3C-SiC, Al–B complex (Al_Si–B_Si), 3C polytype, charge -1, spin 1/2, about Cs symmetry, nucleus: C with 1 B at 1.69 Å, 2 Si at 1.89 Å and 1 Al at 2.12 Å, with the most spin
functional: r2SCAN on HSE06 geometries
remark: in a test radical the isotropic part was over 25% off the all-electron value
¹³C isotropic hyperfine parameter a_iso: 57.7 MHz
¹³C anisotropic hyperfine parameter b (A∥ = a + 2b): 34.8 MHz